1. melt-quenched amorphous Hf0.55Si0.36Ta0.09O2.045: r2SCAN (remark: a learned potential made the glass) static dielectric constant 11.3
2. melt-quenched amorphous Nb0.71La0.29O2.21: r2SCAN (remark: a learned potential made the glass) static dielectric constant 23.9
3. amorphous Zn62Si18Sn12In8 oxide: r2SCAN (remark: a learned potential made the glass) static dielectric constant 12.4
4. melt-quenched amorphous Al0.38Ba0.33Si0.15Ca0.14O1.34: r2SCAN (remark: a learned potential made the glass) static dielectric constant 10.8